compound & space group & case & method & calculated E_g^dir [eV] & expt. \\
\hline
3R-MoSe2 & R3m & +2% biaxial strain in the (0001) plane & HSE06@PBE & 1.784 & unstrained MoSe2 (P63/mmc): smallest direct gap = 1.57 eV (300 K, A exciton transition energy, exciton binding not added) \\